Calculated properties

| Formula | Space group | Functional | Magnetic moment per atom [Bohr magnetons per atom] |
|---|---|---|---|
| Co2RhSn | F-43m | DFT-r2SCAN | 0.88 |